monoclinic ZrO₂ in P2₁/c, N interstitial defect, q = +3, point group C1 by r²SCAN -> mean N–O distance (defect N to 2 O neighbours) 1.268 Å, net spin magnetic moment 0 μ_B
monoclinic HfO2 in P21/c, Zr on Hf's site next to interstitial N, charge +2, C1 symmetry by PBEsol at r2SCAN's lattice -> mean N–O distance (defect N to 2 O neighbours) 1.368 Å
monoclinic InGaZnO₄ in P2/m, N interstitial defect, Ga/Zn row ordering, q = +2, point group C1 by RPBE at r2SCAN's lattice (remark: further local modes may be missing) -> mean N–O distance (defect N to 2 O neighbours) 1.365 Å
bixbyite In₂O₃ in Ia-3, vacant In site paired with N on the O site, q = +2, point group C1 by r²SCAN (remark: the defect has a further local mode, which wasn't calculated) -> mean N–O distance (defect N to 2 O neighbours) 1.259 Å, net spin magnetic moment 0 μ_B